Crystal & System & Method & Result \\
\hline
isolated Na⁰–Ge⁰ atom pair & most stable electronic state found within the spin-unrestricted approach & scalar-relativistic r2SCAN & spin-squared expectation value ⟨S²⟩ at 1.6 Å 3.75; spin-squared expectation value ⟨S²⟩ at 1.8 Å 3.75; spin-squared expectation value ⟨S²⟩ at 2 Å 3.75; spin-squared expectation value ⟨S²⟩ at 2.2 Å 3.75; spin-squared expectation value ⟨S²⟩ at 2.4 Å 3.75 \\
isolated H⁰–P⁰ atom pair & most stable electronic state found within the spin-unrestricted approach & scalar-relativistic r2SCAN & spin-squared expectation value ⟨S²⟩ at 0.25 Å 2.01; spin-squared expectation value ⟨S²⟩ at 0.3 Å 2.01; spin-squared expectation value ⟨S²⟩ at 0.35 Å 2.01; spin-squared expectation value ⟨S²⟩ at 0.4 Å 2.01; spin-squared expectation value ⟨S²⟩ at 0.45 Å 2.01; spin-squared expectation value ⟨S²⟩ at 0.5 Å 2.01 \\
isolated Xe⁰–Ba⁰ atom pair & most stable electronic state found within the spin-unrestricted approach & scalar-relativistic r2SCAN & spin-squared expectation value ⟨S²⟩ at 0.8 Å 1.78; spin-squared expectation value ⟨S²⟩ at 0.9 Å 6.10; spin-squared expectation value ⟨S²⟩ at 1 Å 2.02; spin-squared expectation value ⟨S²⟩ at 1.1 Å 0.00; spin-squared expectation value ⟨S²⟩ at 1.2 Å 0.00; spin-squared expectation value ⟨S²⟩ at 1.3 Å 0.00 \\
isolated V⁰–Au⁰ atom pair & most stable electronic state found within the spin-unrestricted approach & scalar-relativistic r2SCAN & spin-squared expectation value ⟨S²⟩ at 1.3 Å 6.01; spin-squared expectation value ⟨S²⟩ at 1.4 Å 6.02; spin-squared expectation value ⟨S²⟩ at 1.5 Å 6.02; spin-squared expectation value ⟨S²⟩ at 1.6 Å 6.02; spin-squared expectation value ⟨S²⟩ at 1.8 Å 6.02; spin-squared expectation value ⟨S²⟩ at 2 Å 6.02 \\
isolated Sc⁰–Rb⁰ atom pair & most stable electronic state found within the spin-unrestricted approach & scalar-relativistic r2SCAN & spin-squared expectation value ⟨S²⟩ at 0.6 Å 0.00; spin-squared expectation value ⟨S²⟩ at 0.7 Å 2.00; spin-squared expectation value ⟨S²⟩ at 0.8 Å 2.01; spin-squared expectation value ⟨S²⟩ at 0.9 Å 6.01; spin-squared expectation value ⟨S²⟩ at 1 Å 6.03; spin-squared expectation value ⟨S²⟩ at 1.1 Å 12 \\
isolated F⁰–Ar⁰ atom pair & most stable electronic state found within the spin-unrestricted approach & scalar-relativistic r2SCAN & spin-squared expectation value ⟨S²⟩ at 0.1 Å 1.75; spin-squared expectation value ⟨S²⟩ at 0.125 Å 3.75; spin-squared expectation value ⟨S²⟩ at 0.15 Å 3.75; spin-squared expectation value ⟨S²⟩ at 0.2 Å 3.75; spin-squared expectation value ⟨S²⟩ at 0.25 Å 3.75; spin-squared expectation value ⟨S²⟩ at 0.3 Å 3.76 \\
isolated Sr⁰–Bi⁰ atom pair & most stable electronic state found within the spin-unrestricted approach & scalar-relativistic r2SCAN & spin-squared expectation value ⟨S²⟩ at 2.4 Å 0.76; spin-squared expectation value ⟨S²⟩ at 2.6 Å 0.89; spin-squared expectation value ⟨S²⟩ at 2.8 Å 0.94 \\
isolated F⁰–Na⁰ atom pair & most stable electronic state found within the spin-unrestricted approach & scalar-relativistic r2SCAN & spin-squared expectation value ⟨S²⟩ at 1.4 Å 0.00; spin-squared expectation value ⟨S²⟩ at 1.5 Å 0.00 \\
isolated Ge⁰–W⁰ atom pair & most stable electronic state found within the spin-unrestricted approach & scalar-relativistic r2SCAN & spin-squared expectation value ⟨S²⟩ at 1.4 Å 6.02; spin-squared expectation value ⟨S²⟩ at 1.5 Å 6.03; spin-squared expectation value ⟨S²⟩ at 1.6 Å 6.04; spin-squared expectation value ⟨S²⟩ at 1.8 Å 6.07; spin-squared expectation value ⟨S²⟩ at 2 Å 6.19; spin-squared expectation value ⟨S²⟩ at 2.2 Å 6.15 \\
an isolated pair of neutral H and Ne atoms & lowest electronic state found, spin-unrestricted & scalar-relativistic r2SCAN & spin-squared expectation value ⟨S²⟩ at 0.6 Å 0.75; spin-squared expectation value ⟨S²⟩ at 0.7 Å 0.75; spin-squared expectation value ⟨S²⟩ at 0.8 Å 0.75; spin-squared expectation value ⟨S²⟩ at 0.9 Å 0.75; spin-squared expectation value ⟨S²⟩ at 1 Å 0.75; spin-squared expectation value ⟨S²⟩ at 1.1 Å 0.75 \\
isolated Kr⁰–La⁰ atom pair & most stable electronic state found within the spin-unrestricted approach & scalar-relativistic r2SCAN & spin-squared expectation value ⟨S²⟩ at 2.4 Å 1.49; spin-squared expectation value ⟨S²⟩ at 2.6 Å 1.53; spin-squared expectation value ⟨S²⟩ at 2.8 Å 1.56; spin-squared expectation value ⟨S²⟩ at 3 Å 3.75; spin-squared expectation value ⟨S²⟩ at 3.25 Å 3.75; spin-squared expectation value ⟨S²⟩ at 3.5 Å 3.75 \\
isolated Be⁰–Sc⁰ atom pair & most stable electronic state found within the spin-unrestricted approach & scalar-relativistic r2SCAN & spin-squared expectation value ⟨S²⟩ at 0.07 Å 8.76; spin-squared expectation value ⟨S²⟩ at 0.1 Å 8.75; spin-squared expectation value ⟨S²⟩ at 0.125 Å 0.75; spin-squared expectation value ⟨S²⟩ at 0.15 Å 0.75; spin-squared expectation value ⟨S²⟩ at 0.2 Å 0.75; spin-squared expectation value ⟨S²⟩ at 0.25 Å 0.75 \\
isolated In⁰–Sb⁰ atom pair & most stable electronic state found within the spin-unrestricted approach & scalar-relativistic r2SCAN & spin-squared expectation value ⟨S²⟩ at 1.4 Å 0.00; spin-squared expectation value ⟨S²⟩ at 1.5 Å 0.00; spin-squared expectation value ⟨S²⟩ at 1.6 Å 0.00; spin-squared expectation value ⟨S²⟩ at 1.8 Å 0.00; spin-squared expectation value ⟨S²⟩ at 2 Å 0.00; spin-squared expectation value ⟨S²⟩ at 2.2 Å 2.01 \\
an isolated pair of neutral Ca and Sr atoms & lowest electronic state found, spin-unrestricted & scalar-relativistic r2SCAN & spin-squared expectation value ⟨S²⟩ at 1.2 Å 1.00; spin-squared expectation value ⟨S²⟩ at 1.3 Å 2.00; spin-squared expectation value ⟨S²⟩ at 1.4 Å 2.00; spin-squared expectation value ⟨S²⟩ at 1.5 Å 2.02; spin-squared expectation value ⟨S²⟩ at 1.6 Å 2.02; spin-squared expectation value ⟨S²⟩ at 1.8 Å 2.01 \\
isolated Al⁰–Ru⁰ atom pair & most stable electronic state found within the spin-unrestricted approach & scalar-relativistic r2SCAN & spin-squared expectation value ⟨S²⟩ at 0.2 Å 3.75; spin-squared expectation value ⟨S²⟩ at 0.25 Å 3.75; spin-squared expectation value ⟨S²⟩ at 0.3 Å 3.75; spin-squared expectation value ⟨S²⟩ at 0.35 Å 3.75; spin-squared expectation value ⟨S²⟩ at 0.4 Å 0.75; spin-squared expectation value ⟨S²⟩ at 0.45 Å 0.76 \\
isolated Zr⁰–Os⁰ atom pair & most stable electronic state found within the spin-unrestricted approach & scalar-relativistic r2SCAN & spin-squared expectation value ⟨S²⟩ at 0.8 Å 0.55; spin-squared expectation value ⟨S²⟩ at 0.9 Å 0.05; spin-squared expectation value ⟨S²⟩ at 1 Å 0.00; spin-squared expectation value ⟨S²⟩ at 1.1 Å 0.00; spin-squared expectation value ⟨S²⟩ at 1.2 Å 0.06; spin-squared expectation value ⟨S²⟩ at 1.3 Å 0.12 \\
isolated B⁰–La⁰ atom pair & most stable electronic state found within the spin-unrestricted approach & scalar-relativistic r2SCAN & spin-squared expectation value ⟨S²⟩ at 0.45 Å 0.00; spin-squared expectation value ⟨S²⟩ at 0.5 Å 0.38; spin-squared expectation value ⟨S²⟩ at 0.6 Å 2.01; spin-squared expectation value ⟨S²⟩ at 0.7 Å 0.00; spin-squared expectation value ⟨S²⟩ at 0.8 Å 0.00; spin-squared expectation value ⟨S²⟩ at 0.9 Å 0.00 \\
isolated Li⁰–Kr⁰ atom pair & most stable electronic state found within the spin-unrestricted approach & scalar-relativistic r2SCAN & spin-squared expectation value ⟨S²⟩ at 0.1 Å 0.76; spin-squared expectation value ⟨S²⟩ at 0.125 Å 0.76; spin-squared expectation value ⟨S²⟩ at 0.15 Å 0.76; spin-squared expectation value ⟨S²⟩ at 0.2 Å 0.76; spin-squared expectation value ⟨S²⟩ at 0.25 Å 0.76; spin-squared expectation value ⟨S²⟩ at 0.3 Å 0.76 \\
isolated Se⁰–Xe⁰ atom pair & most stable electronic state found within the spin-unrestricted approach & scalar-relativistic r2SCAN & spin-squared expectation value ⟨S²⟩ at 0.7 Å 0.00; spin-squared expectation value ⟨S²⟩ at 0.8 Å 0.00; spin-squared expectation value ⟨S²⟩ at 0.9 Å 0.00; spin-squared expectation value ⟨S²⟩ at 1 Å 0.00; spin-squared expectation value ⟨S²⟩ at 1.1 Å 0.00; spin-squared expectation value ⟨S²⟩ at 1.2 Å 0.00 \\
an isolated pair of neutral As and Cd atoms & lowest electronic state found, spin-unrestricted & scalar-relativistic r2SCAN & spin-squared expectation value ⟨S²⟩ at 2.2 Å 0.76; spin-squared expectation value ⟨S²⟩ at 2.4 Å 3.76; spin-squared expectation value ⟨S²⟩ at 2.6 Å 3.77 \\
an isolated pair of neutral Cr and Os atoms & lowest electronic state found, spin-unrestricted & scalar-relativistic r2SCAN & spin-squared expectation value ⟨S²⟩ at 1.3 Å 2.01; spin-squared expectation value ⟨S²⟩ at 1.4 Å 2.01; spin-squared expectation value ⟨S²⟩ at 1.5 Å 2.02; spin-squared expectation value ⟨S²⟩ at 1.6 Å 2.09; spin-squared expectation value ⟨S²⟩ at 1.8 Å 2.86; spin-squared expectation value ⟨S²⟩ at 2 Å 3.57 \\
isolated Mg⁰–Y⁰ atom pair & most stable electronic state found within the spin-unrestricted approach & scalar-relativistic r2SCAN & spin-squared expectation value ⟨S²⟩ at 3 Å 1.39 \\
an isolated pair of neutral Y and Sn atoms & lowest electronic state found, spin-unrestricted & scalar-relativistic r2SCAN & spin-squared expectation value ⟨S²⟩ at 0.3 Å 8.75; spin-squared expectation value ⟨S²⟩ at 0.35 Å 8.76; spin-squared expectation value ⟨S²⟩ at 0.4 Å 3.75; spin-squared expectation value ⟨S²⟩ at 0.45 Å 3.76; spin-squared expectation value ⟨S²⟩ at 0.5 Å 8.77; spin-squared expectation value ⟨S²⟩ at 0.6 Å 3.77 \\
isolated H⁰–Cu⁰ atom pair & most stable electronic state found within the spin-unrestricted approach & scalar-relativistic r2SCAN & spin-squared expectation value ⟨S²⟩ at 0.05 Å 0.00; spin-squared expectation value ⟨S²⟩ at 0.07 Å 0.00; spin-squared expectation value ⟨S²⟩ at 0.1 Å 0.00; spin-squared expectation value ⟨S²⟩ at 0.125 Å 0.00; spin-squared expectation value ⟨S²⟩ at 0.15 Å 0.00; spin-squared expectation value ⟨S²⟩ at 0.2 Å 0.00 \\